Simulation summary

Compound & Symmetry & System & Theory & Result \\
\hline
MnNaIO$_{6}$ & P312, #149 & - & r2SCAN+U & reductive stability limit versus lithium metal 3.69 V; first-step Li uptake capacity 143 mAh/g \\
Suzuki-type Li6MgBr8 & Fm-3m & metal: Li & r2SCAN+rVV10 & reductive stability limit versus lithium metal 0.90 V; first-step Li uptake capacity 76 mAh/g; oxidation potential vs. Li metal 3.47 V; first-step Li extraction capacity 152 mAh/g \\